Simulation summary

crystal  case  method  remark  adsorption energy (negative if bound) [eV]
RuCp2 adsorbed on amorphous SiO2 with 2.1 OSiMe3 and 2.1 OH per nm²  coverage 0.69 per nm², intact  RPBE-D3//r2SCAN+rVV10  not checked against measurements; distant slab atoms move, so it may depend on the cell's size; one small patch, and a learned potential made the glass; the surface is metastable, as it has a lower form  -0.77